Computed values

We ran r²SCAN on Si diffusion along the Σ9 (114)[1-10] symmetric tilt grain boundary in bcc Mo (remark: this method missed its lab check) and found that its diffusion barrier of the Si_MoV_Mo pair along [1-10] is 1.33 eV, its diffusion barrier of the Si_MoV_Mo pair along [22-1] is 2.46 eV and its activation energy for migration of the Si interstitial or interstitialcy along [1-10] is 1.17 eV. When Si diffusion along the Mo(110)/β-Si3N4(0001) coincidence interface (periodic interface cell with 15:2 surface cells, 19.5° between the lattices, Si3N4 strain 3.6% × 1.5%) is calculated with GGA-PBEsol (remark: the same calculation in r2SCAN missed its lab check; an idealized interface), the diffusion barrier of the Si_MoV_Mo pair along [-111] is 2.84 eV, the diffusion barrier of the Si_MoV_Mo pair along [1-12] is 2.84 eV, the activation energy for migration of the Si interstitial or interstitialcy along [-111] is 3.31 eV and the activation energy for migration of the Si interstitial or interstitialcy along [1-12] is 3.53 eV.